(0001)-oriented rhombohedral Y$_2$Pt$_6$P surface [R$\bar{3}$m, rhombohedral], 17.0 Å thick film
functional: PBEsol
electronic DOS in a window of about ±0.2 eV centered on the Fermi energy: 0.309 states/eV per atom

orthorhombic SrPbHf$_2$O$_6$ [Amm2, orthorhombic], In$_\text{Pb}$, 1 of 4 replaced
functional: Hartree-Fock
remark: doubtful
theoretical max. energy gap near E$_F$: 8.799 eV

monoclinic Sc$_{13}$WSi$_{14}$ [C2, monoclinic]
functional: MS-B86bl
electronic DOS in a window of about ±0.4 eV centered on the Fermi energy: 0.490 states/eV per atom

L21 VNi$_2$Al, Hg$_\text{Al}$, 1 of 8 replaced
functional: PBEsol
substitution energy E$_{sub}$: 1.59 eV

tetragonal Y$_2$Ni$_4$CuAs$_3$ [P$\bar{4}$m2, tetragonal], neutral Ni$_\text{As}$ (5-fold site), 30-atom simulation cell
functional: r2SCAN
remark: doubtful: the average over energy may be far from the value at the Fermi level itself, and can even change the other way
electronic DOS in a window of about ±0.4 eV centered on the Fermi energy: 0.612 states/eV per atom

monoclinic Sn$_3$Ge$_5$Si$_4$ [Cm, monoclinic], In$_\text{Sn}$ (next to 3 Ge and 1 Sn), 1 of 9 replaced
functional: HSE06
theoretical highest occupied to lowest unoccupied eigenvalue gap: 0.000 eV

orthorhombic CuAgIn$_2$Sn$_2$Se$_8$ [Imm2, orthorhombic]
functional: mBEEF
remark: doubtful: it includes the strain energy of another functional's geometry
formation energy per atom: -0.37 eV/atom

Mg3Ir2Cu [C2/m], Au substituting for Ir, 1 in 8
functional: r2SCAN
lattice parameter along the a axis: 4.354 Å
unit-cell parameter b: 13.11 Å
c: 3.148 Å
average of the 14 shortest interatomic distances from the doping site: 2.899 Å
lattice volume change on a per-atom basis: 1.469 %

YScCTe [P63mc], (11-20) surface, 7.3 Å film
functional: GAM
ionization energy: 4.61 eV

triclinic TlPb$_{11}$Sn$_4$S$_8$Se$_8$ [P$\bar{1}$, triclinic]
functional: r2SCAN
lattice parameter along the a axis: 9.530 Å
unit-cell parameter b: 9.546 Å
c: 11.31 Å

orthorhombic LaZn$_2$GeC [Cmcm, orthorhombic]
functional: PET-OMAD-S (machine-learned potential)
arithmetic mean of the Voigt and Reuss shear moduli: 39.12 GPa
isotropic Young's modulus in the Voigt–Reuss–Hill (VRH) scheme: 102.4 GPa
maximum zone-centre phonon frequency ω$_{max}$ of the modelled cell: 708.1 1/cm
VRH Poisson's ratio: 0.309
polycrystalline P-wave velocity: 4.521 km/s
polycrystalline shear wave velocity: 2.378 km/s

monoclinic LaNi$_2$O$_4$ [C2/c, monoclinic], Ba$_\text{La}$, 1 of 4 replaced
functional: HSE06
theoretical max. energy gap near E$_F$: 0.883 eV
theoretical highest occupied to lowest unoccupied eigenvalue gap: 0.883 eV
net μ$_{spin}$ per cell: 5 μ_B
maximum local spin moment: 0.860 μ_B

monoclinic W$_3$Mo$_2$S$_{10}$ [Cm, monoclinic]
functional: PET-OMAD-S+D3(BJ) (machine-learned potential)
remark: without LO-TO splitting
maximum zone-center phonon frequency (no LO-TO splitting): 450 1/cm

TaSi2C3 [Cm], neutral Si vacancy (site 2 of 4), 36-atom cell
functional: HISS+SOC
electronic DOS in a window of about ±0.4 eV centered on the Fermi energy: 0.122 states/eV per atom

(010)-oriented monoclinic ScIn$_4$N$_5$ surface [Cm, monoclinic], 7.0 Å thick film
functional: HSE06
surface energy per unit area: 1.49 J/m^2

Re2SSe3 [P-1], sheet, 1 layer
functional: LDA
E$_{vac}$ − E$_{CBM}$: 4.19 eV

(11$\bar{2}$0)-oriented trigonal Cs$_2$FeF$_6$ surface [P$\bar{3}$m1, trigonal], 12.2 Å thick film
functional: HSE06
maximum local spin moment: 3.408 μ_B

InGa2Al2Sb5 [Cm], (010) surface, 8.8 Å film
functional: PBEsol
E$_{vac}$ − E$_{CBM}$: 4.05 eV

(010)-oriented orthorhombic CsAuS surface [Cmcm, orthorhombic], 8.4 Å thick film
functional: LDA
ionization energy: 4.19 eV

Mg2Zn2S3Te [P3m1], neutral Mg vacancy (next to 1 S and 3 Te), 32-atom cell
functional: PBE0
remark: doubtful
theoretical max. energy gap near E$_F$: 0.920 eV
net μ$_{spin}$ per cell: 0.500 μ_B
maximum local spin moment: 0.139 μ_B

monoclinic Ga$_2$Al$_4$As$_3$Sb$_3$ [Pm, monoclinic], neutral V$_\text{Al}$ (site 3 of 4), supercell size: 24 atoms, reference: pure elements
functional: PET-OMat-S (machine-learned potential)
defect formation enthalpy ΔH$_f$: 2.01 eV

Cd6S4TeSe [C2]
functional: LAK
remark: doubtful: it includes the strain energy of another functional's geometry
formation energy per atom: -0.67 eV/atom

(101)-oriented tetragonal TiVGe surface [P4/nmm, tetragonal], 9.5 Å thick film
functional: HSE06
electronic DOS in a window of about ±0.2 eV centered on the Fermi energy: 0.624 states/eV per atom

orthorhombic Ca$_2$Zn$_2$CuAl [Cmcm, orthorhombic]
functional: PBEsol
atomic volume: 18.8 Å3/atom